When Cd4MgSe2Te3 (Imm2) is calculated with r2SCAN+rVV10, the volume per atom is 32 Å3/atom.

We ran MACE-MPA-0 (machine-learned potential) on barium strontium oxide (BaSr2O3) (Immm, No. 71) (remark: without LO-TO splitting) and found that its maximum zone-center phonon frequency (no LO-TO splitting) is 452 1/cm.

When rubidium indium sulfide (RbInS2) (I4/mcm, No. 140) is calculated with HSE06, the CBM effective mass is 0.29 m_e.

When Ga2S3 (gallium sesquisulfide) (Imm2, No. 44) ((001) plane strained biaxially by +1%) is calculated with evGW0@r2SCAN, the calculated energy band gap is 3.2 eV. As measured, unstrained Ga2S3 (Cc) has a band gap of 2.8 eV.